Simulation summary

Within PBEsol, a (11-20) slab of VNbC2 (P-6m2, hexagonal) (d_slab = 7.3 Å) is found to have an electron work function of 3.7 eV.
Cs2LiGaH4F2 (C2/m, monoclinic) was studied in LDA, where its ΔE_mix vs. P-3m1 Cs2LiGaF6 and P-3m1 Cs2LiGaH6 equals -12.62 meV/atom.